DFT results

formula, symmetry, case, method, remark, result
dolomite-type MgSn(BO3)2, -, holes, r2SCAN + spin-orbit coupling, -, 600 K Seebeck coefficient when doped to 1e+18 carriers per cubic centimeter 877 μV/K; 600 K Seebeck coefficient when doped to 1e+19 carriers per cubic centimeter 678 μV/K; 600 K Seebeck coefficient when doped to 1e+20 carriers per cubic centimeter 480 μV/K; 600 K Seebeck coefficient when doped to 1e+21 carriers per cubic centimeter 282 μV/K
CuGaI4, I-4, electrons, HSE06 + spin-orbit coupling, -, 600 K Seebeck coefficient when doped to 1e+18 carriers per cubic centimeter -642 μV/K; 600 K Seebeck coefficient when doped to 1e+19 carriers per cubic centimeter -445 μV/K; 600 K Seebeck coefficient when doped to 1e+20 carriers per cubic centimeter -260 μV/K; 600 K Seebeck coefficient when doped to 1e+21 carriers per cubic centimeter -108 μV/K
PbZr3O8, "I-42m, tetragonal", electrons, HSE06 + spin-orbit coupling, -, 600 K Seebeck coefficient when doped to 1e+18 carriers per cubic centimeter -572 μV/K; 600 K Seebeck coefficient when doped to 1e+19 carriers per cubic centimeter -375 μV/K; 600 K Seebeck coefficient when doped to 1e+20 carriers per cubic centimeter -190 μV/K; 600 K Seebeck coefficient when doped to 1e+21 carriers per cubic centimeter -71 μV/K
AgSn2As3, "Cc, monoclinic", electrons, HSE06 + spin-orbit coupling, -, 600 K Seebeck coefficient when doped to 1e+18 carriers per cubic centimeter -47 μV/K; 600 K Seebeck coefficient when doped to 1e+19 carriers per cubic centimeter -118 μV/K; 600 K Seebeck coefficient when doped to 1e+20 carriers per cubic centimeter -102 μV/K
ottemannite Sn2S3, Pnma, electrons, r2SCAN + spin-orbit coupling, "The undoped crystal's own electrons and holes change the coefficient by 10 μV/K or more up to 10¹⁹ per cm³ at 900 K, and the second set's often at heavier doping and lower temperature too. Those values hang on the gap, and on giving electrons and holes the same relaxation time. r2SCAN usually makes a gap too narrow. HSE06 gives these bands a gap of 1.24 eV", 600 K Seebeck coefficient when doped to 1e+18 carriers per cubic centimeter -676 μV/K; 600 K Seebeck coefficient when doped to 1e+19 carriers per cubic centimeter -482 μV/K; 600 K Seebeck coefficient when doped to 1e+20 carriers per cubic centimeter -285 μV/K; 600 K Seebeck coefficient when doped to 1e+21 carriers per cubic centimeter -94 μV/K
SbF5, "C2/c, monoclinic", electrons, HSE06 + spin-orbit coupling, -, 600 K Seebeck coefficient when doped to 1e+18 carriers per cubic centimeter -560 μV/K; 600 K Seebeck coefficient when doped to 1e+19 carriers per cubic centimeter -363 μV/K; 600 K Seebeck coefficient when doped to 1e+20 carriers per cubic centimeter -177 μV/K; 600 K Seebeck coefficient when doped to 1e+21 carriers per cubic centimeter -55 μV/K
MgAl2Te3Se, P1, holes, HSE06 + spin-orbit coupling, -, 600 K Seebeck coefficient when doped to 1e+18 carriers per cubic centimeter 659 μV/K; 600 K Seebeck coefficient when doped to 1e+19 carriers per cubic centimeter 462 μV/K; 600 K Seebeck coefficient when doped to 1e+20 carriers per cubic centimeter 276 μV/K; 600 K Seebeck coefficient when doped to 1e+21 carriers per cubic centimeter 125 μV/K
Ba5Hf4S13, I4/mmm, electrons, HSE06 + spin-orbit coupling, -, 600 K Seebeck coefficient when doped to 1e+18 carriers per cubic centimeter -484 μV/K; 600 K Seebeck coefficient when doped to 1e+19 carriers per cubic centimeter -287 μV/K; 600 K Seebeck coefficient when doped to 1e+20 carriers per cubic centimeter -110 μV/K